RPBE gives ruthenium at the symmetric [$\bar{1}$11] tilt boundary Σ7 (321) of bcc molybdenum (areal solute density 1.08 atoms/nm²) (remark: the same calculation in r2SCAN missed its lab check) a min. E$_{seg}$, E(most stable segregation site) − E(most stable site in bulk Mo) of -0.90 eV.